{"formula": "Ba2AuO2F", "sg": "R-3m", "xc": "r2SCAN", "ρ [g/cm³]": 6.491, "mean nearest-neighbour distance [angstrom]": 2.341, "lattice constant a [angstrom]": 4.289, "average distance from the Au site to its 2 nearest neighbors [angstrom]": 2.002}
{"formula": "V2Ir3Ga", "sg": "P4/mmm", "xc": "r2SCAN+SOC", "volume per atom [Å³ per atom]": 13.7}
{"formula": "NaBaHgSb", "sg": "F-43m", "xc": "r2SCAN", "ΔEf [eV/atom]": -0.80}
{"formula": "ordered Mg0.5Zn0.5Se", "sg": "P-4m2", "case": "3 + 3 superlattice", "xc": "PET-OMAD-S (machine-learned potential)", "volume per atom [Å³ per atom]": 24.2}
{"formula": "Ca4GeS5", "sg": "I4", "xc": "HSE06", "remark": "doubtful", "electron effective mass m* [m_e]": 0.41}
{"formula": "InGaAlSb2As", "sg": "Cc", "xc": "r2SCAN+D3(BJ)-ATM", "ΔEf [eV/atom]": -0.29}
{"formula": "Y3Au2", "sg": "Cmmm", "xc": "PET-OMAD-S (machine-learned potential)", "bulk modulus B0 [GPa]": 61}
{"formula": "Hf2TiAlC4", "sg": "Pmmm", "xc": "r2SCAN", "ρ [g/cm³]": 8.730, "mean nearest-neighbour distance [angstrom]": 2.226, "lattice constant a [angstrom]": 3.196, "length of lattice vector b [angstrom]": 4.454, "c [angstrom]": 6.412, "average distance from the Ti site to its 6 nearest neighbors [angstrom]": 2.225}
{"formula": "CuTaAl6", "sg": "P4/mmm", "xc": "PBEsol+SOC", "D(E) averaged from about 0.2 eV below to about 0.2 eV above EF [states/eV per atom]": 0.524}
{"formula": "BeZn4S3Te2", "sg": "R3m", "xc": "r2SCAN", "direction-averaged hole mass mh (harmonic mean) [m_e]": 0.329}
{"formula": "aluminium monotelluride", "sg": "R3m", "case": "at 8 GPa", "xc": "rev-vdW-DF2", "computed band-gap energy [eV]": 0.15}
{"formula": "La2Pt4ZnAg3", "sg": "C222", "case": "+2% biaxial strain in the (100) plane, other dimensions held", "xc": "r2SCAN+SOC", "D(E) averaged from about 0.2 eV below to about 0.2 eV above EF [states/eV per atom]": 0.351, "ΔE vs. the undeformed cell [meV per atom]": 12.44, "mean in-plane stress σ∥ (positive = tensile) [GPa]": 4.620}
{"formula": "FeCd2Ag", "sg": "P4/mmm", "xc": "HSE06", "D(E) averaged from about 0.2 eV below to about 0.2 eV above EF [states/eV per atom]": 0.326, "spin polarization near the Fermi level [%]": -31.12}
{"formula": "ordered CuIn0.5Ga0.5SeO", "sg": "Fmm2", "xc": "AM05", "D(E) averaged from about 0.2 eV below to about 0.2 eV above EF [states/eV per atom]": 0.266}
{"formula": "LaAsO4", "sg": "I41/amd", "xc": "PET-OMat-S (machine-learned potential)", "remark": "without LO-TO splitting", "highest Γ-point phonon frequency [cm⁻¹]": 807}
{"formula": "carbon", "sg": "Fd-3m", "case": "-1.2% uniaxial strain along [111]", "xc": "PBEsol", "ΔE vs. the undeformed cell [meV per atom]": 3.256, "uniaxial tensile stress (negative in compression) [GPa]": -15.04}